formula; symmetry; case; method; energy difference ΔE with respect to the unstrained lattice [meV per atom]; uniaxial stress (+ tensile, − compressive) [GPa]
MoCrN2; P-3m1; +2.25% uniaxial strain parallel to [1-100]; PET-OMat-S (machine-learned potential); 4.188; 6.239